First-principles data

Formula & Space group & Theory & Mean atomic volume [A^3/atom] \\
\hline
monoclinic Sc$_{3}$SiSe$_{2}$ & C2/c & r²SCAN & 20 \\
tetragonal YGa$_{8}$Al$_{7}$As$_{16}$ (yttrium gallium aluminum arsenide) & I$\bar{4}$2m & HSE06 & 24 \\